Calculated properties

one adsorbed iridium atom at a step with a triangular microfacet (B type) on the (111) surface of copper by DFT (PBEsol) (remark: the same calculation in r2SCAN+rVV10 missed its lab check on metal adatoms; the adatom is metastable, as it's lower once it enters or rearranges the surface) → adsorption energy at the step's foot, from the free atom (negative if bound) -6.301 eV
single Mo adatom at a close-packed step on Mo(110) by RPBE (remark: the same calculation in r2SCAN+rVV10 missed its lab check on metal adatoms) → adsorption energy at the step's foot, from the free atom (negative if bound) -5.140 eV